Computed values

DFT-r2SCAN predicts that orthorhombic Ni₂CoCa₂ (No. 71) has a net spin moment of 0.00 μB per atom.
DFT-r2SCAN predicts that monoclinic UCa₃Na₂S₆ (No. 12) has a net spin moment of 0.00 μB per atom.
DFT-r2SCAN predicts that monoclinic Pt₆PdNi₂ (No. 12) has a net spin moment of 0.00 μB per atom.
r2SCAN+rVV10 predicts that BaMnSiSe4 (P21/m) has a net spin moment of 0.00 μB per atom.
DFT-r2SCAN gives Ce5YN6 (C2/m) a net spin moment of 0.28 μB per atom.
DFT-r2SCAN gives orthorhombic Zn₃NiY₃ (No. 44) a net spin moment of 0.07 μB per atom.
DFT-r2SCAN gives cubic ZnPdTi₆ (No. 200) a net spin moment of 0.00 μB per atom.
r2SCAN+U gives tetragonal NbCu₂EuSr₂O₈ (No. 140) a net spin moment of 0.00 μB per atom.
r2SCAN+U predicts that orthorhombic Mn₇SbO₁₂As (No. 74) has a net spin moment of 0.24 μB per atom.
r2SCAN+rVV10 predicts that triclinic C₁₄H₁₀CuN₂O₈ (No. 2) has a net spin moment of 0.03 μB per atom.
DFT-r2SCAN gives HgScPuO6 (P-31c) a net spin moment of 0.00 μB per atom.
r2SCAN+U gives tetragonal FeKRb₂OF₅ (No. 107) a net spin moment of 0.40 μB per atom.
DFT-r2SCAN gives Ag3Cr2O8 (Cmce) a net spin moment of 0.07 μB per atom.
r2SCAN+U+rVV10 predicts that trigonal MnCuTlBr₆ (No. 149) has a net spin moment of 0.57 μB per atom.
DFT-r2SCAN gives tetragonal IrNi₁₅Fe₄ (No. 123) a net spin moment of 1.22 μB per atom.
DFT-r2SCAN predicts that tetragonal GaPtFe₂ (No. 123) has a net spin moment of 1.41 μB per atom.
DFT-r2SCAN gives monoclinic VMn₂Na₂Se₆ (No. 12) a net spin moment of 0.82 μB per atom.
r2SCAN+U+rVV10 predicts that trigonal PuMnTlCl₆ (No. 163) has a net spin moment of 0.00 μB per atom.
DFT-r2SCAN gives rhombohedral Rh₃Pu₂P (No. 166) a net spin moment of 0.00 μB per atom.
DFT-r2SCAN gives rhombohedral Ag₆AsF₁₂ (No. 148) a net spin moment of 0.05 μB per atom.
r2SCAN+rVV10 predicts that monoclinic Os₂NBr₈ (No. 12) has a net spin moment of 0.00 μB per atom.
r2SCAN+U gives Cu4CoBr6F (Cm) a net spin moment of 0.17 μB per atom.
DFT-r2SCAN gives cubic CrNaK₂H₆ (No. 225) a net spin moment of 0.00 μB per atom.
DFT-r2SCAN gives tetragonal FeCr₄Nb₅ (No. 123) a net spin moment of 0.20 μB per atom.